{"formula": "CsSnH", "sg": "P21/m", "xc": "RPA@r²SCAN", "remark": "doubtful: it includes the strain energy of another functional's geometry", "energy of formation [eV/atom]": -0.3}